Calculated properties

PBEsol gives WO2 (Pbcn) (on the lattice of TiO2) a density of states within about 0.4 eV of the Fermi level of 0.346 states/eV per atom.
HSE06 gives HfCoGa2 (#63) a density of states within about 0.2 eV of the Fermi level of 0.325 states/eV per atom.
HSE06+D3 predicts that Kr (#225) has a mean distance to the nearest neighbour of 4.305 Å, a lattice constant a of 6.088 Å and a mean distance from the Kr site to its 12 nearest neighbours of 4.305 Å. As measured, it has a = 5.81 Å (fcc, solidified gas).
PBEsol gives RbLuTe2 (P63/mmc) (remark: without LO-TO splitting) a highest zone-center phonon of 156 cm⁻¹.